First-principles data

Calculations on sulfur at the tellurium position (S_Te) in cadmium(II) telluride with r2SCAN+rVV10 yield a Bader charge of the S atom in charge state 0 of -0.93 e.